Simulation summary

YRhTe [F-43m]
functional: GGA-PBEsol
incompressibility: 111 GPa

Li2MgThTe4 [P2/m]
functional: PET-OMat-S (machine-learned potential)
incompressibility: 30 GPa

Hf2Nb2Al3 [P6/mmm, #191]
functional: HSE06 hybrid DFT
incompressibility: 140 GPa

ordered Hf0.5Zr1.5Cu [P4mm, #99]
functional: GGA-PBEsol
incompressibility: 122 GPa

K2SrMgP2 [P-4m2, #115]
functional: PET-MAD-S 1.6 (machine-learned potential)
incompressibility: 27 GPa

V4Pd [Fmmm]
functional: HSE06 hybrid DFT
incompressibility: 201 GPa

TiPtSi [P-62m, #189]
functional: GGA-PBEsol
incompressibility: 205 GPa

Ta2NbMoC3 [R3m]
functional: SevenNet-l3i5 (machine-learned potential)
incompressibility: 257 GPa

Mg2Zr3Cu [P4/mmm]
functional: MACE-MPA-0 (machine-learned potential)
remark: doubtful: the cell is unstable against strain in DFT
incompressibility: 66 GPa

BeMg2Zn2Te5 [R3m, #160]
functional: GGA-PBEsol
incompressibility: 45 GPa

ordered Ta0.5Nb0.5Ni [P4/mmm, #123]
functional: PET-OMAD-S (machine-learned potential)
incompressibility: 199 GPa

Cd7S4Te3 [R3m]
functional: GGA-PBEsol
incompressibility: 50 GPa